Computed values

In6BiSb2Se3 (C2/m) by HSE06 (remark: doubtful: the cell and its end members may not have kept one structure) -> energy of mixing from In2SbSe and In2BiSe in the P4/mmm structure 0.268 meV/atom